First-principles data

crystal & system & method & remark & result \\
\hline
cleavage of the Si-N bond in SiF$_{3}$-NHSiF$_{3}$ (a Si3N4 model cluster) by aqueous F⁻ & microsolvated by 3 extra waters, 1 mol/L etchant, associative route & PBE0-D3(BJ)/SMD//B3LYP-D4 & this method missed its lab check; the change with temperature is unreliable; ωB97M-V's Si-N barriers are far below those from measured etch rates & log₁₀(k$_{TST}$/s⁻¹) per bond (80 °C, [etchant] = 1 M) 4.6 \\
reaction in which OH⁻ cleaves the Ta–N bond of TaO(OH)$_{2}$-NHTaO(OH)$_{2}$, a model fragment of an oxidised tantalum nitride surface, in an aqueous medium & 1 M etchant, +3 explicit H2O, hydrolytic cleavage & ωB97M-V/C-PCM//B3LYP-D4 & this method missed its lab check; the change with temperature is unreliable; the metal has fewer neighbors than in many solids, so may react far more easily than its film; the metal may hold too few waters; ωB97M-V's barriers on metals are below measured ones; forms with a further bridge, which can be much lower, were left out & log₁₀(k$_{TST}$/s⁻¹) per bond (80 °C, [etchant] = 1 M) 6.9 \\
oxidation of the Si–Si bond in the silicon cluster model SiH(SiH$_{3}$)F-SiH$_{3}$ by HO$_{2}$⁻ in aqueous solution & 3 additional explicit water molecules, 1 M etchant, stepwise oxidation & PBE0-D3(BJ)/SMD//B3LYP-D4 & this method missed its lab check; the change with temperature is unreliable; another of the molecules may react from a side branch more easily & log₁₀(k$_{TST}$/s⁻¹) per bond (80 °C, [etchant] = 1 M) 7.8 \\
HF/HCl etching of the Si–O bond of Si(OH)$_{2}$–O in the cyclic cluster Si(OH)$_{2}$O(SiH$_{2}$O)$_{2}$ modelling strained SiO$_{2}$, in aqueous solution & 1 M pre-complexed etchant, +3 explicit H2O, associative route & ωB97M-V/C-PCM//B3LYP-D4 & this method missed its lab check; the change with temperature is unreliable & log10 of the pseudo-first-order Eyring rate constant per bond in s⁻¹ at 80 °C and 1 mol/L preassociated etchant 2.0 \\
wet-etch acid hydrolysis of the Si-C bond of SiF$_{3}$-CH$_{2}$NH$_{2}$ by H$_{3}$O⁺ in water (cluster model of a low-κ film as made or after plasma) & microsolvated by 3 extra waters, 1 mol/L etchant, associative route & ωB97M-V/C-PCM//B3LYP-D4 & this method missed its lab check; the change with temperature is unreliable & log₁₀(k$_{TST}$/s⁻¹) per bond (80 °C, [etchant] = 1 M) -6.1; log₁₀(k$_{TST}$/s⁻¹) per bond (160 °C, [etchant] = 1 M) -2.7 \\
bond-cleaving attack of Cl⁻ in water on the Ti–N bond of Ti(OH)$_{3}$-NHTi(OH)$_{3}$ (a model cluster for an oxidized Ti nitride surface) & 3 extra explicit H2O, [etchant] = 1 M, incoming ligand coordinates to the metal first & r2SCAN-D4/SMD//B3LYP-D4 & this method missed its lab check; the change with temperature is unreliable; the metal has fewer neighbors than in many solids, so may react far more easily than its film; the metal may hold too few waters; ωB97M-V's barriers on metals are below measured ones; forms with a further bridge, which can be much lower, were left out & log₁₀(k$_{TST}$/s⁻¹) per bond (80 °C, [etchant] = 1 M) 9.7 \\
the aqueous cleavage of the Mo-O bond of MoO2(OH)-OMoO2OH (a cluster model of MoO3) by HF & 2 further explicit waters, etchant at 1 mol/L, a path on which the metal first binds the new group & ωB97M-V/C-PCM//B3LYP-D4 & this method missed its lab check; the change with temperature is unreliable; the metal has fewer neighbors than in many solids, so may react far more easily than its film; the metal may hold too few waters; ωB97M-V's barriers on metals are below measured ones; forms with a further bridge, which can be much lower, were left out & log₁₀(k$_{TST}$/s⁻¹) per bond (80 °C, [etchant] = 1 M) 7.8 \\
Sc-O bond scission by aqueous HF$_{2}$⁻ in Sc(OH)$_{2}$(H$_{2}$O)-OSi(OH)$_{3}$ (a model cluster for Sc silicate) & 3 extra explicit H2O, [etchant] = 1 M, incoming ligand coordinates to the metal first & r2SCAN-D4/SMD//B3LYP-D4 & this method missed its lab check; the change with temperature is unreliable; the metal has fewer neighbors than in many solids, so may react far more easily than its film; the metal may hold too few waters; ωB97M-V's barriers on metals are below measured ones; forms with a further bridge, which can be much lower, were left out & log₁₀(k$_{TST}$/s⁻¹) per bond (80 °C, [etchant] = 1 M) 6.9 \\
the aqueous cleavage of the Si-Si bond of Si(SiH3)(OH)2-SiH3 (a cluster model of silicon) by F⁻ & 4 further explicit waters, etchant at 1 mol/L, associative path & PBE0-D3(BJ)/SMD//B3LYP-D4 & this method missed its lab check; the change with temperature is unreliable & log₁₀(k$_{TST}$/s⁻¹) per bond (80 °C, [etchant] = 1 M) 4.7 \\
aqueous Cd(OH)(H$_{2}$O)$_{2}$-SH + HBr reaction (Cd–S cleavage, CdS cluster model) & with 3 extra waters treated explicitly, 1 mol L⁻¹ preassembled etchant, metal first coordinates the incoming group & LC-ωPBE-D3(BJ)/SMD//B3LYP-D4 & this method missed its lab check; the change with temperature is unreliable; the metal has fewer neighbors than in many solids, so may react far more easily than its film; the metal may hold too few waters; ωB97M-V's barriers on metals are below measured ones & log10 of the pseudo-first-order Eyring rate constant per bond in s⁻¹ at 80 °C and 1 mol/L preassociated etchant 4.5 \\
H$_{3}$PO$_{4}$-mediated Si–N bond breaking with H$_{3}$O⁺ participation in the Si(NHSiH$_{3}$)(NH$_{2}$)$_{2}$-NH$_{2}$ cluster model of SiN_x in aqueous media & 1 M pre-complexed etchant, +3 explicit H2O, associative route & PBE0-D3(BJ)/SMD//B3LYP-D4 & this method missed its lab check; the change with temperature is unreliable; ωB97M-V's Si-N barriers are far below those from measured etch rates & log10 of the pseudo-first-order Eyring rate constant per bond in s⁻¹ at 80 °C and 1 mol/L preassociated etchant 7.0; log10 of the pseudo-first-order Eyring rate constant per bond in s⁻¹ at 160 °C and 1 mol/L preassociated etchant 8.3 \\
Si-H oxidation in SiH(GeH$_{3}$)(OH)-H (SiGe model cluster) by CH3COOOH(aq) & 3 additional explicit water molecules, 1 M etchant, stepwise oxidation & ωB97M-V/C-PCM//B3LYP-D4 & this method missed its lab check; the change with temperature is unreliable & log₁₀(k$_{TST}$/s⁻¹) per bond (80 °C, [etchant] = 1 M) -4.8 \\
aqueous cleavage of the Si-C bond of Si(OH)F2-CH2SiH3 (a cluster model of SiC or SiCO) by water (helped by ethylenediamine) & microsolvated by 3 extra waters, 1 mol/L etchant, associative route & LC-ωPBE-D3(BJ)/SMD//B3LYP-D4 & this method missed its lab check; the change with temperature is unreliable & log₁₀(k$_{TST}$/s⁻¹) per bond (80 °C, [etchant] = 1 M) -7.5 \\
aqueous cleavage of the Si-Si bond of SiH(OSiH3)2-SiH3 (a cluster model of silicon's native oxide) by water (helped by H3PO4) & microsolvated by 3 extra waters, 1 mol/L etchant, associative route & ωB97M-V/C-PCM//B3LYP-D4 & this method missed its lab check; the change with temperature is unreliable & log₁₀(k$_{TST}$/s⁻¹) per bond (80 °C, [etchant] = 1 M) -6.4; log₁₀(k$_{TST}$/s⁻¹) per bond (160 °C, [etchant] = 1 M) -4.8 \\
GeH$_{2}$F-SiH$_{3}$ + HO$_{2}$⁻ reaction in aqueous solution (Ge–Si bond oxidation, SiGe cluster model) & 3 additional explicit water molecules, 1 M etchant, stepwise oxidation & DLPNO-CCSD(T)/CBS//B3LYP-D4 plus ωB97M-V/SMD solvation & this method missed its lab check; the change with temperature is unreliable; counts from a minimum that may not be reached; ωB97M-V's barriers for Ge and SiGe are far above those from measured etch rates & log₁₀(k$_{TST}$/s⁻¹) per bond (80 °C, [etchant] = 1 M) 7.9 \\
Al–N bond cleavage in Al(NH$_{2}$)$_{2}$(NH$_{3}$)-NHAl(NH$_{2}$)$_{2}$(NH$_{3}$) (a cluster model of AlN) by F⁻ in aqueous solution & 3 extra explicit H2O, [etchant] = 1 M, incoming ligand coordinates to the metal first & ωB97M-V/C-PCM//B3LYP-D4 & this method missed its lab check; the change with temperature is unreliable; the metal has fewer neighbors than in many solids, so may react far more easily than its film; the metal may hold too few waters; ωB97M-V's barriers on metals are below measured ones; forms with a further bridge, which can be much lower, were left out & log₁₀(k$_{TST}$/s⁻¹) per bond (80 °C, [etchant] = 1 M) 3.0 \\
solution-phase (water) oxidation of the Si-C bond of Si(OH)F$_{2}$-CH$_{3}$, a low-k organosilicate cluster model, by ethaneperoxoic acid & 3 additional explicit water molecules, 1 M etchant, stepwise oxidation & LC-ωPBE-D3(BJ)/SMD//B3LYP-D4 & this method missed its lab check; the change with temperature is unreliable & log₁₀(k$_{TST}$/s⁻¹) per bond (80 °C, [etchant] = 1 M) -11.8 \\
the aqueous cleavage of the Si-O bond of Si(OH)F2-OSiH3 (a cluster model of SiO2) by acid hydrolysis with H3O⁺ & 6 further explicit waters, etchant at 1 mol/L, associative path & PBE0-D3(BJ)/SMD//B3LYP-D4 & this method missed its lab check; the change with temperature is unreliable; probably too high, as the hydronium must stay beside the bond & log₁₀(k$_{TST}$/s⁻¹) per bond (80 °C, [etchant] = 1 M) 2.5; log₁₀(k$_{TST}$/s⁻¹) per bond (160 °C, [etchant] = 1 M) 2.3 \\
SiF$_{3}$-CH$_{2}$Cl cluster (modelling a low-k film, as deposited or after a plasma) undergoing Si-C bond cleavage by HF in water & microsolvated by 3 extra waters, 1 mol/L etchant, associative route & ωB97M-V/C-PCM//B3LYP-D4 & this method missed its lab check; the change with temperature is unreliable & log₁₀(k$_{TST}$/s⁻¹) per bond (80 °C, [etchant] = 1 M) -9.1 \\
Si–O bond cleavage in Si(OH)$_{2}$F-OH by H$_{3}$PO$_{4}$ with H$_{3}$O⁺ in aqueous solution & 1 M pre-complexed etchant, +3 explicit H2O, associative route & LC-ωPBE-D3(BJ)/SMD//B3LYP-D4 & this method missed its lab check; the change with temperature is unreliable & log10 of the pseudo-first-order Eyring rate constant per bond in s⁻¹ at 80 °C and 1 mol/L preassociated etchant 3.8; log10 of the pseudo-first-order Eyring rate constant per bond in s⁻¹ at 160 °C and 1 mol/L preassociated etchant 3.5 \\
HF-mediated Si–N bond breaking with H$_{3}$O⁺ participation in the Si(NH$_{2}$)(OH)$_{2}$-NHSiH$_{3}$ cluster model of SiN_x in aqueous media & 1 M pre-complexed etchant, +3 explicit H2O, associative route & LC-ωPBE-D3(BJ)/SMD//B3LYP-D4 & this method missed its lab check; the change with temperature is unreliable; probably overstates the barrier, as another protonated group would leave first; rough, as its top isn't a saddle; ωB97M-V's Si-N barriers are far below those from measured etch rates & log10 of the pseudo-first-order Eyring rate constant per bond in s⁻¹ at 80 °C and 1 mol/L preassociated etchant 8.3 \\
H$_{3}$PO$_{4}$-mediated Si–N bond breaking with H$_{3}$O⁺ participation in the Si(OH)$_{3}$-N(SiH$_{3}$)$_{2}$ cluster model of SiN_x in aqueous media & 1 M pre-complexed etchant, +3 explicit H2O, associative route & r2SCAN-D4/SMD//B3LYP-D4 & this method missed its lab check; the change with temperature is unreliable; ωB97M-V's Si-N barriers are far below those from measured etch rates & log10 of the pseudo-first-order Eyring rate constant per bond in s⁻¹ at 80 °C and 1 mol/L preassociated etchant 1.9; log10 of the pseudo-first-order Eyring rate constant per bond in s⁻¹ at 160 °C and 1 mol/L preassociated etchant 1.9 \\
aqueous Al(OH)F(H$_{2}$O)-NHAl(OH)$_{2}$(H$_{2}$O) + H$_{3}$PO$_{4}$ reaction (Al–N cleavage, AlN cluster model) & 3 extra explicit H2O, [etchant] = 1 M, incoming ligand coordinates to the metal first & LC-ωPBE-D3(BJ)/SMD//B3LYP-D4 & this method missed its lab check; the change with temperature is unreliable; rough, as its top isn't a saddle; the metal has fewer neighbors than in many solids, so may react far more easily than its film; the metal may hold too few waters; ωB97M-V's barriers on metals are below measured ones; forms with a further bridge, which can be much lower, were left out & log₁₀(k$_{TST}$/s⁻¹) per bond (80 °C, [etchant] = 1 M) 2.9; log₁₀(k$_{TST}$/s⁻¹) per bond (160 °C, [etchant] = 1 M) 4.9 \\
Hf-O bond scission by aqueous HF$_{2}$⁻ in HfF$_{3}$-OSi(OH)$_{3}$ (a model cluster for Hf silicate) & 3 extra explicit H2O, [etchant] = 1 M, incoming ligand coordinates to the metal first & ωB97M-V/C-PCM//B3LYP-D4 & this method missed its lab check; the change with temperature is unreliable; the metal has fewer neighbors than in many solids, so may react far more easily than its film; the metal may hold too few waters; ωB97M-V's barriers on metals are below measured ones; forms with a further bridge, which can be much lower, were left out & log₁₀(k$_{TST}$/s⁻¹) per bond (80 °C, [etchant] = 1 M) 6.9 \\